Computed values

Cd2Zr2Zn (I4/mmm, #139) by HSE06 (remark: doubtful: it includes the strain energy of another functional's geometry) -> E_form -0.17 eV per atom
Ta3NbNi4Ga4 (P-43m, #215) by r²SCAN -> atomic volume 15.4 A^3/atom
Y2ZrScP2 (Immm, #71), +1.6% (001) biaxial strain by PET-OMAD-S (machine-learned potential) -> atomic volume 20.5 A^3/atom
27R-SiC by HSE06 -> calculated band gap 2.95 eV; vs measured: SiC (hexagonal, P63mc): band gap = 3.0 eV (293 K)
Hf4NiCu (P4/mmm, #123) by PBEsol -> E_form -0.24 eV per atom
Ag3In2GaS6 (C2/m, #12) by r²SCAN -> ⟨ε∞⟩ 6.651, isotropically averaged refractive index n(λ → ∞) 2.579
AgZnAsO4 (I-4, #82), +1.5% biaxial strain in (001), no Poisson relaxation by r²SCAN -> strain energy Es 2.869 meV per atom, ⟨σ∥⟩ (tension positive) 2.042 GPa
NaTlSSe (I212121, #24) by LDA (remark: doubtful: it includes the strain energy of another functional's geometry) -> E_form -0.55 eV per atom
Li5Cd4 (P-3m1, #164), fixed Li5In4 cell by LDA (VWN) -> calculated band gap 0.00 eV
Ba2Al3Si (P-6m2, #187) by HSE06 -> atomic volume 29.5 A^3/atom
BaLa2Zn3 (P4/mmm, #123) by PET-MAD-S 1.6 (machine-learned potential) -> atomic volume 28.5 A^3/atom
ordered Rb0.5K0.5O (C2/c, #15), +0.75% axial strain in the [001] direction by r²SCAN (remark: without LO-TO splitting) -> top zone-centre optical mode 834 cm^-1
Ca2HFCl2 (P-4m2, #115) by HSE12 -> conduction-band effective mass 0.55 m_e
K2Cd2OSe2 (C2/m, #12), +3% (010) biaxial strain by sX-LDA -> calculated direct gap Eg,dir 1.839 eV, strain energy Es 7.501 meV per atom, ⟨σ∥⟩ (tension positive) 1.683 GPa
Y2CN2O2 (P-3m1, #164) by PET-MAD-S 1.6 (machine-learned potential) -> lattice thermal conductivity (κxx + κyy + κzz)/3 at 300 K 9.666 W m⁻¹ K⁻¹, phonon thermal conductivity κph in the plane normal to c at 300 K 10.96 W m⁻¹ K⁻¹, lattice thermal conductivity κL along c at 300 K 7.082 W m⁻¹ K⁻¹, isotopically pure lattice thermal conductivity κ_pure at 300 K, averaged over x, y and z 9.670 W m⁻¹ K⁻¹
InAlO3 (Cmc21) by SevenNet-l3i5+D3(BJ) (machine-learned potential) (remark: without LO-TO splitting) -> top zone-centre optical mode 783 cm^-1
MoCoPt2 (Cmcm, #63) by PBEsol+SOC -> net magnetic moment μ 0.24 μB per atom
SnGe6S3Te4 (Cm, #8) by PET-MAD-S 1.6 (machine-learned potential) (remark: doubtful: it relaxed to a cell whose proportions differ from the given one's by over 8%) -> E_form -0.12 eV per atom
Sc4Au3In (R-3m), +2% biaxial strain in the (10-10) plane by HSE06 -> calculated band gap 0.00 eV
Al2Te3 (Cc, #9), at p = 2 GPa by PBEsol -> softest optical mode frequency at q = 0 (negative if unstable) 40.39 cm^-1
BaLaN4 (C2, #5) by r2SCAN+SOC -> E_form -0.83 eV per atom
Li2Be2PBi (P4mm, #99) by PBEsol -> softest optical mode frequency at q = 0 (negative if unstable) 71.77 cm^-1, lattice thermal conductivity (κxx + κyy + κzz)/3 at 300 K 3.630 W m⁻¹ K⁻¹, phonon thermal conductivity κph in the plane normal to c at 300 K 4.354 W m⁻¹ K⁻¹, isotopically pure lattice thermal conductivity κ_pure at 300 K, averaged over x, y and z 3.635 W m⁻¹ K⁻¹
Na5CuSbAs (R3m, #160) by r2SCAN+D3(BJ)+SOC -> calculated direct gap Eg,dir 1.070 eV
CaScZn4 (F-43m, #216) by PET-OMat-S (machine-learned potential) -> polycrystalline longitudinal elastic wave velocity vl 4.375 km/s, vt (polycrystal) 2.364 km/s, Debye temperature derived from elastic moduli 297.1 K